SiH3(NiPr2) adsorbed on bare Pt(111), coverage 0.94 per nm², intact
functional: rev-vdW-DF2
remark: the same calculation in r2SCAN+rVV10 missed its lab check; at best metastable, as a reacted form is lower in r2SCAN+rVV10
adsorption energy E_ads (negative = exothermic): -0.82 eV

AlCl3 adsorbed on Al-terminated RuAl(100) precovered with 3.1 (Cp) per nm², 1.61 nm² cell
functional: r²SCAN+rVV10//rev-vdW-DF2
remark: the same calculation in rev-vdW-DF2 missed its lab check on clean surfaces; an adsorbed state may be short-lived
E_ads (negative if bound): -1.40 eV